Simulation summary

## RbNa2CeCl6 in R3
r2SCAN+U results
net spin moment: 0.10 μB per atom

## tetragonal Rb2RaBr4 (rubidium radium bromide) in #122
r2SCAN+rVV10 results
dNN(Ra–Br): 3.35 Å
dNN(Rb–Br): 3.39 Å

## SrGaBi in Pnma
r2SCAN+rVV10 results
imaginary part of the interband dielectric function at 0.5 eV: 29
imaginary part of the interband dielectric function at 0.75 eV: 19
imaginary part of the interband dielectric function at 1 eV: 9.8
imaginary part of the interband dielectric function at 1.25 eV: 14
imaginary part of the interband dielectric function at 1.5 eV: 20
imaginary part of the interband dielectric function at 2 eV: 18

## MgPd2Sn in Fm-3m, 119Sn Mössbauer spectrum
r2SCAN results
Sn Mössbauer isomer shift with respect to CaSnO3 or SnO2: 1.41 mm/s
electric quadrupole splitting at the tin nucleus: 0.00 mm/s

## monoclinic Tl3CeBr6 (thallium cerium bromide) in #14
r2SCAN+U results
spin splitting between the valence band edges: 0.95 eV
spin splitting between the conduction band edges: 0.81 eV

## hexagonal NaAs4O6At in #191
HSE06 results
theoretical Eg (direct): 3.77 eV
theoretical E_gap with SO coupling: 3.04 eV
theoretical min. direct gap (incl. SOC): 3.49 eV

## orthorhombic Sc-Zr-Ni compound ScZrNi10 in #47
r2SCAN results
electric field gradient Vzz at Sc: 4.10 ×10²¹ V/m²
EFG asymmetry parameter η at the Sc site: 0.04
magnitude of CQ(Sc): 21.8 MHz
highest ν_NQR(Sc): 4.67 MHz
electric field gradient Vzz at Zr: 9.53 ×10²¹ V/m²
EFG asymmetry parameter η at the Zr site: 0.04

## triclinic Ti3NbSb (titanium niobium antimonide) in #2
r2SCAN results
volume scaling exponent of the magnetic moment: 9.08
hydrostatic bulk modulus: 123 GPa

## tetragonal Zr-Ni-Al compound ZrNi2Al5 in #139
r2SCAN results
450 nm reflectance: 46 %
550 nm reflectance: 49 %
633 nm reflectance: 51 %
650 nm reflectance: 52 %

## monoclinic Sc6O5 (scandium oxide) in #12
r2SCAN results
unscreened free-electron (Drude) plasma energy: 3.13 eV
lowest principal unscreened plasma frequency: 2.83 eV
lowest-energy plasmon: 4.34 eV
extent of the optically clear region above the plasmon energy: 0.00 eV
−Re(ε)/Im(ε) at a wavelength of 633 nm: 1.5
fraction of incident sunlight absorbed by an opaque specimen: 29 %

## NbCo4Ni in F-43m
r2SCAN results
electric field gradient Vzz at Nb: 0.00 ×10²¹ V/m²
electric field gradient Vzz at Co: -5.22 ×10²¹ V/m²
EFG asymmetry parameter η at the Co site: 0.00
magnitude of CQ(Co): 53.0 MHz
highest ν_NQR(Co): 11.4 MHz
electric field gradient Vzz at Ni: 0.00 ×10²¹ V/m²

## tetragonal Sr4BiNTe in #107
r2SCAN+rVV10 results
Bader partial charge averaged over Sr sites: 1.39 e
Bader partial charge averaged over Bi sites: -2.02 e
Bader partial charge averaged over N sites: -2.01 e
Bader partial charge averaged over Te sites: -1.54 e

## triclinic C17H11NO in #2
r2SCAN+rVV10 results
effective mass of holes at 9° to the a-axis: 4.7 m₀
effective hole mass at 13 degrees from the direction perpendicular to the a–c plane: 6.5 m₀

## tetragonal Ca2AlO3F in #129
r2SCAN results
elastic constant C11: 226 GPa
elastic constant C12: 114 GPa
elastic constant C13: 78.6 GPa
elastic constant C33: 222 GPa
elastic constant C44: 60.0 GPa
elastic constant C66: 122 GPa

## orthorhombic Mg-Ni-Al compound MgNiAl4 in #51
r2SCAN results
ΔEf: -0.28 eV atom⁻¹

## cubic Pu-Ru-Sn compound PuRu2Sn in #225
r2SCAN results
net spin moment: 1.02 μB per atom

## monoclinic CsLiRu2O8 (cesium lithium ruthenium oxide) in #12
r2SCAN results
⟨μ_spin(Ru)⟩ including induced moments: 1 Bohr magnetons

## triclinic CdVF6 (cadmium vanadium fluoride) in #2
r2SCAN+U results
dNN(V–F): 1.84 Å
dNN(Cd–F): 2.20 Å

## orthorhombic Mg-Zr-Ir compound Mg5ZrIr6 in #65
r2SCAN results
electric field gradient Vzz at Zr: -0.36 ×10²¹ V/m²
EFG asymmetry parameter η at the Zr site: 0.78
magnitude of CQ(Zr): 1.55 MHz
highest ν_NQR(Zr): 0.424 MHz

## triclinic Co2Mn3Sn(PO4)6 in #1
r2SCAN+U results
spin splitting between the valence band edges: 1.04 eV
spin splitting between the conduction band edges: 0.51 eV

## Y2Ga7 in P-3m1
r2SCAN results
ΔEf: -0.49 eV atom⁻¹

## hexagonal La3PdAl3Ge2 (lanthanum palladium aluminum germanide) in #189
r2SCAN results
dNN(Pd–Al): 2.75 Å
dNN(Al–Ge): 2.94 Å
dNN(La–Pd): 3.02 Å

## orthorhombic LaSeCl in #62
r2SCAN+rVV10 shifted to the HSE06 gap results
long-wavelength refractive index: 2.49
ion-clamped dielectric constant: 6.19
refractive index at 589 nm: 2.65
optical birefringence (λ → ∞): 0.082
optical anisotropy Δn (589 nm): 0.117
direct optical absorption onset E_onset at 1 μm⁻¹: 2.90 eV

## monoclinic HgSb2S4 in #12, Mössbauer hyperfine parameters of 121Sb
r2SCAN+rVV10 results
average isomer shift relative to InSb: -6.68 mm/s